Computed values

Crystal & System & Functional & Remark & Arrhenius activation energy of molecular desorption at 400 °C [eV] & Common logarithm of k_des in s⁻¹ for the molecularly adsorbed species leaving intact at 250 °C & Common logarithm of k_des in s⁻¹ for the molecularly adsorbed species leaving intact at 400 °C & Common logarithm of k_des in s⁻¹ for the molecularly adsorbed species leaving intact at 550 °C \\
\hline
a-SiO2 (4.1 OH/nm²) & MoCl5 adsorbed on a full inhibitor layer of phenylphosphonic acid (bound by PhPO3H2 + OH* → PC6H6O3* + H2O; 3.4 per nm²), A = 1.45 nm² per cell & transition-state theory on optB88-vdW//r2SCAN+rVV10 & not checked against measurements; one patch of a glass that a learned potential made; the slab has a lower form; with estimated vibrations & 0.66 & 10.2 & 11.6 & 12.5 \\